Simulation summary

the gas-phase dissociative ionization e⁻ + Pt(CO)3(PMe3) → Pt(CO)3 + PMe3⁺ + 2 e⁻ was studied in B2GP-PLYP-D3(BJ)//ωB97X-D3(BJ) (remark: not checked against measurements), where its thermochemical threshold energy at 0 K equals 9.13 eV.
Al(N(CH3)2)3 adsorbed on Al/Sc-terminated Al3Sc(111) precovered with 10.3 Sc per nm² (2.03 nm² cell) was studied in optB88-vdW//rev-vdW-DF2 (remark: the same calculation in rev-vdW-DF2 missed its lab check on clean surfaces; the surface itself rearranges), where its adsorption energy (negative if bound) equals -3.91 eV and its change in adsorption energy from the clean surface (positive if weaker) equals -1.77 eV.
Within HSE06 on r2SCAN+rVV10 geometries, cubic rocksalt (B1) Zn₀.₆₇Mg₀.₃₃O with 8.33% calcium substitution on the cation sublattice (stress-free, one quasi-random Zn28Mg16Ca4O48 cell) (remark: not checked against measurements) is found to have a highest filled level relative to the wurtzite phase's (aligned at the anions) of 0.39 eV and a lowest empty level relative to the wurtzite phase's (aligned at the anions) of 0.57 eV.
Within DFT-r2SCAN, the La vacancy next to an interstitial N atom in Al₂La (Fd3̄m, No. 227) (remark: not checked against measurements) is found to have a formation energy relative to that of N's most stable site (extreme Al-rich limit, where a native defect costs no energy) of 0.26 eV, a formation energy relative to that of N's most stable site (extreme La-rich limit, where a native defect costs no energy) of 2.91 eV and a formation energy relative to that of N's most stable site (chemical potentials midway between their two extremes) of 1.58 eV.